DFT results

crystal; case; theory; remark; result
α-cristobalite SiO2(101) with a single-silanol density of 4.9 nm⁻²; "band of the antisymmetric Hf-N stretch of N bonded to two C and Hf (mixed with the rock of CH3 bonded to N; symmetric N-C stretch of CH3 bonded to N; one mode per cell) at the reacting site after the step O-H* + HfCp(NMe2)3 → O-Hf(NMe2)3* + CpH, slab model with a cell area of 1.6 nm²"; r2SCAN+rVV10; the product may have lower forms; "bond length averaged over the stretching bonds 2.033 Å; Cartesian interatomic force constant along the bond 17.9 eV/Å²; weight of the assigned motion in the band 45 %"
H-terminated Si(100)-(2×1) (one H per dimer atom); band of the Si-C stretch of CH2 bonded to C and Si (one mode per cell) at the reacting site after the step Si-H* + Si(nPr)Cl3 → Si-Si(nPr)Cl2* + HCl, slab model with a cell area of 1.2 nm²; r2SCAN+rVV10; the product may have lower forms; "bond length averaged over the stretching bonds 1.861 Å; Cartesian interatomic force constant along the bond 14.1 eV/Å²; weight of the assigned motion in the band 64 %"
β-Si3N4(0001) with 6.0 NH2/nm² and 6.0 NH/nm²; "band of the C-C stretch of CH bonded to two C and Ru (mixed with the bend of CH bonded to two C and Ru; 2 modes per cell) at the reacting site after the step N-H* + Ru(EtCp)(dmpd) → N-Ru(EtCp)* + Hdmpd (dmpd = 2,4-dimethylpentadienyl), slab model with a cell area of 1.5 nm²"; rev-vdW-DF2; the product may have lower forms; bond length averaged over the stretching bonds 1.442 Å
amorphous InGaZnO4 with a surface OH density of 6.9 nm⁻²; band of the O-H stretch of hydrogen-bonded OH bonded to two Zn (one mode per cell) at the reacting site after the step O-HfCl3* + H2O → O-HfCl2(OH)* + HCl (earlier: HfCl4 binds at O-H and loses Cl as HCl), slab model with a cell area of 1.2 nm²; rev-vdW-DF2; "one small patch, and a learned potential made the glass; other bonds also changed, which the equation doesn't show; the product may have lower forms"; bond length averaged over the stretching bonds 0.990 Å
Ru(0001) surface with a (2×2) overlayer of O in hcp hollows at 0.25 ML coverage; band of the Zn-C stretch of CH2 bonded to C and Zn (one mode per cell) at the reacting site after the step ZnEt2 → ZnEt* + Et*, slab model with a cell area of 1.0 nm²; PBEsol; the product may have lower forms; bond length averaged over the stretching bonds 1.947 Å